First-principles data

Crystal  System  Functional  Remark  Result
Si(100)-(2×1) with H-Si-Si-H surface dimers (one H per dimer atom)  reaction Si-H* + SiMe3(NMe2) → Si-NMe2* + SiHMe3 (SiMe3(NMe2) = (dimethylamino)trimethylsilane), lateral cell area: 1.18 nm²  optB88-vdW//r2SCAN+rVV10  r2SCAN+rVV10 missed its lab check on barriers  surface reaction barrier starting from the adsorbed state 1.42 eV; transition-state level, with the zero of energy at the separated reactants 0.81 eV
SiO2(101) (α-cristobalite) with 4.9 F nm⁻²  etch step (*O)3SiF + F(g) → (*O)2SiF2 + *O• (F• breaking the Si-O back bond, from the Si side), lateral cell area of 1.63 nm²  ωB97M-V//r2SCAN+rVV10 with a CCSD(T) cluster correction  this method missed its lab check on barriers; a barrierless path may exist; semilocal DFT tends to lower or remove radicals' barriers  E(TS) − E(adsorbed state) 0.29 eV; relative energy of the transition state, with the separated reactants as zero 0.34 eV; activation energy of the reverse reaction 1.07 eV; overall activation barrier (maximum energy increase from any state to a subsequent one) 0.34 eV